First-principles data

Task: estimate the PBE result for cubic Mg4Al6O12S (I-43m, cubic).
Answer: volumetric mass density 2.506 g/cm^3, nearest-neighbor distance averaged over all atoms 1.845 angstrom, cell length a 8.620 angstrom and average distance from the Mg site to its 3 nearest neighbors 1.994 angstrom

Q: What does rSCAN give for monoclinic ZrSnGe3SiN8 (Pm, monoclinic)?
A: The electron band mass is 0.30 m_e.